Simulation summary

1. Sc5Mg2Rh2Pt [P4/mbm]: DFT-r2SCAN interband ε2 at 3 eV 10, interband ε2 at 5 eV 9.6
2. Rh4SbAs3 [Pm]: DFT-r2SCAN interband ε2 at 3 eV 15, interband ε2 at 5 eV 14
3. Sc4Ru2GaSn [R-3m]: DFT-r2SCAN interband ε2 at 3 eV 17, interband ε2 at 5 eV 9.5
4. La3Cu2Ga7 [R-3m]: DFT-r2SCAN interband ε2 at 3 eV 17, interband ε2 at 5 eV 8.5
5. BaZn2Sn2 [P4/nmm]: DFT-r2SCAN interband ε2 at 3 eV 18, interband ε2 at 5 eV 5.3
6. CuSbSe [Pnma]: DFT-r2SCAN interband ε2 at 0.5 eV 10, interband ε2 at 0.75 eV 8.1, interband ε2 at 1 eV 8.4, interband ε2 at 1.25 eV 9.8, interband ε2 at 1.5 eV 9.1, interband ε2 at 2 eV 11
7. UNiRuPt [Pmmm]: DFT-r2SCAN interband ε2 at 3 eV 32, interband ε2 at 5 eV 15
8. SmRh3 [P63/mmc]: DFT-r2SCAN interband ε2 at 3 eV 17, interband ε2 at 5 eV 7.7
9. Na2ZnSi [Cmcm]: DFT-r2SCAN interband ε2 at 0.5 eV 1.2, interband ε2 at 0.75 eV 1.6, interband ε2 at 1 eV 2.7, interband ε2 at 1.25 eV 2.9, interband ε2 at 1.5 eV 8.7, interband ε2 at 2 eV 14
10. ScPd6Pb [P4/mmm]: DFT-r2SCAN interband ε2 at 3 eV 14, interband ε2 at 5 eV 7.4
11. Y4Au3Si [Pmm2]: DFT-r2SCAN interband ε2 at 3 eV 6.4, interband ε2 at 5 eV 8.1
12. Co2NiPt [I-4m2]: DFT-r2SCAN interband ε2 at 0.5 eV 77, interband ε2 at 0.75 eV 49, interband ε2 at 1 eV 44, interband ε2 at 1.25 eV 37, interband ε2 at 1.5 eV 30, interband ε2 at 2 eV 25
13. V2MoCr3 [Cmmm]: DFT-r2SCAN interband ε2 at 3 eV 31, interband ε2 at 5 eV 12
14. TaNb14W [Cmmm]: DFT-r2SCAN interband ε2 at 0.5 eV 35, interband ε2 at 0.75 eV 12, interband ε2 at 1 eV 8.7, interband ε2 at 1.25 eV 11, interband ε2 at 1.5 eV 14, interband ε2 at 2 eV 19
15. Zr2Ag3In3 [Pmmm]: DFT-r2SCAN interband ε2 at 0.5 eV 69, interband ε2 at 0.75 eV 35, interband ε2 at 1 eV 27, interband ε2 at 1.25 eV 17, interband ε2 at 1.5 eV 13, interband ε2 at 2 eV 13
16. La5Sn3Br [P63/mcm]: DFT-r2SCAN interband ε2 at 3 eV 10, interband ε2 at 5 eV 8.4